Computed values

Task: estimate the BEEF-vdW result for ordered BeCdZn0.5Hg0.5S3 in Cm (under +1.5% shear between [100] and [010]).
Answer: strain energy per atom 0.245 meV atom⁻¹ and shearing stress (τ) 0.245 GPa

Task: estimate the GGA-PBEsol result for ZnO2 in Pa-3 (-4.5% equibiaxial strain in (001)) (remark: doubtful: two programs disagree under PBEsol).
Answer: strain energy per atom 37.22 meV atom⁻¹

Q: What does MACE-MPA-0 (machine-learned potential) give for fluorite-type NiSi2 (+2% biaxial (001) strain at constant perpendicular cell length)?
A: The strain energy per atom is 10.76 meV atom⁻¹ and the direction-averaged in-plane stress σ_ip (positive for tension) is 6.025 GPa.

Q: What does GGA-PBEsol give for InN in F-43m (+1.2% equibiaxial strain in (001))?
A: The strain energy per atom is 1.650 meV atom⁻¹ and the direction-averaged in-plane stress σ_ip (positive for tension) is 1.488 GPa.

Q: What does MACE-MPA-0 (machine-learned potential) give for Ca2InSbO6 in C2/m (-1.6% equibiaxial strain in (100))?
A: The strain energy per atom is 5.807 meV atom⁻¹ and the direction-averaged in-plane stress σ_ip (positive for tension) is -4.493 GPa.

Task: estimate the rev-vdW-DF2 result for MgTe in R-3m (+0.5% equibiaxial strain in (0001)).
Answer: strain energy per atom 0.386 meV atom⁻¹ and direction-averaged in-plane stress σ_ip (positive for tension) 0.369 GPa

Task: estimate the DFT-LDA result for Al3N2P in Imm2 (+1.6% biaxial strain in the (001) plane).
Answer: strain energy per atom 3.772 meV atom⁻¹ and direction-averaged in-plane stress σ_ip (positive for tension) 2.873 GPa

Q: What does GFN1-xTB (tight binding) give for Al4NP3 in Amm2 (+0.75% equibiaxial strain in (001))?
A: The strain energy per atom is 0.680 meV atom⁻¹ and the direction-averaged in-plane stress σ_ip (positive for tension) is 0.745 GPa.